Computed values

cubic Si (Pm-3m), +2% (111) biaxial strain; PET-OMAD-S (machine-learned potential); strain energy per atom 3.517 meV atom⁻¹; mean biaxial stress (tension positive) 1.911 GPa